First-principles data

r²SCAN predicts that AlWMo<sub>2</sub> (P2/m) has a density of states within about 0.2 eV of the Fermi energy of 0.636 states/eV per atom and a Fermi-surface average of v<sub>F</sub> of 4.366 10⁵ m/s. GGA-PBE predicts that Sr3Ru2SnO9 (Cmmm) has an a-axis length of 5.690 Å, a lattice parameter b of 17.05 Å, a c-axis lattice parameter of 4.019 Å, a crystal density of 6.200 g cm⁻³, a mean nearest-neighbour distance of 2.157 Å and a minimum distance from Sn to its nearest neighbors of 2.009 Å. GGA-PBEsol predicts that NaSi (Pm-3m) has a crystal density of 2.167 g cm⁻³, a mean nearest-neighbour distance of 2.940 Å, an a-axis length of 3.395 Å and a minimum nearest-neighbour distance for Na of 2.940 Å. SCAN predicts that an isolated sheet of SnGeHf<sub>2</sub>O<sub>6</sub> (isotropic in-plane strain of +1.5%) has a theoretical band gap of 3.49 eV. MACE-MPA-0 (machine-learned potential) gives PbHg<sub>3</sub>SeTe<sub>3</sub> (P4/mmm) a V/N of 30.1 Å^3/atom. WC gives Hf<sub>7</sub>CN<sub>6</sub> (R-3m) (+2% (0001) biaxial strain) a density of states within about 0.4 eV of the Fermi energy of 0.292 states/eV per atom. r²SCAN gives Se (C2/m) (under an applied pressure of 4.5 GPa) an a-axis length of 6.661 Å, a lattice parameter b of 3.725 Å, a c-axis lattice parameter of 5.175 Å, a crystal density of 6.130 g cm⁻³, a mean nearest-neighbour distance of 2.626 Å and a minimum distance from Se to its nearest neighbors of 2.607 Å. Experiment gives Se (hexagonal chains, P3121) at ambient pressure a density of 4.81 g/cm³ (298 K). r²SCAN predicts that ZrN (P6<sub>3</sub>/mmc) (remark: without LO-TO splitting) has a highest phonon wavenumber at q = 0 (without LO–TO splitting) of 626 1/cm. PET-MAD-S 1.6 (machine-learned potential) predicts that NbTaTi<sub>2</sub>Si<sub>4</sub> (Pmm2) (remark: without LO-TO splitting) has a highest phonon wavenumber at q = 0 (without LO–TO splitting) of 429 1/cm. GGA-PBE predicts that KCo<sub>2</sub>Hg<sub>9</sub> (P6/mmm) has a V/N of 25.2 Å^3/atom. GGA-PBEsol gives rock-salt VC (Fm-3m) a crystal density of 5.998 g cm⁻³, a mean nearest-neighbour distance of 2.058 Å, an a-axis length of 4.116 Å and an average V-site bond length (6 nearest neighbors) of 2.058 Å. Measurements on VC (Fm-3m) find a density of 5.81 g/cm³ (NaCl type, theoretical (from lattice)) and a = 4.18 Å (NaCl type). GGA-PBEsol gives L12 Cu3Pd (Pm-3m) a compression modulus of 176 GPa. HSE06@PBE gives LuNbO<sub>4</sub> (P-4m2) (under an applied pressure of 16 GPa) a theoretical band gap of 3.88 eV. GGA-PBE gives BiAlO3 (R3m) a V/N of 11.5 Å^3/atom. GGA-PBEsol predicts that Ta<sub>2</sub>NbN<sub>3</sub> (P-62m) has a ΔH<sub>f</sub> of -1.38 eV atom⁻¹. PET-OMat-S (machine-learned potential) predicts that ErZrC<sub>4</sub> (Pmmm) has a compression modulus of 158 GPa.